First-principles data

| formula | system | method | remark | Ni-C distance in the transition state (breaking bond) [Å] | magnitude of the transition state's imaginary frequency (rigid slab) [cm-1] | net Bader charge on the adsorbate in the transition state [e] | zero-point correction to the forward barrier [eV] |
|---|---|---|---|---|---|---|---|
| reaction Ni(CH2CHCH2)(Cp)* → Ni(Cp)* + CH2CHCH2* on Ni/Si-terminated NiSi(111) precovered with 4.3 I per nm² | 1.16 nm² of surface per periodic cell | rev-vdW-DF2 | the layer rearranges into a higher form than its reference, and a lower one may exist | 2.52 | 68 | -0.35 | -0.04 |
| dissociation of adsorbed Ni(CH2CHCH2)2 into adsorbed Ni(CH2CHCH2) and CH2CHCH2 on the Al/Ni-terminated NiAl(110) surface already bearing 2.1 CH2CHCH2 per nm² | 0.94 nm² of surface per periodic cell | rev-vdW-DF2 | - | 2.98 | 114 | -0.99 | -0.02 |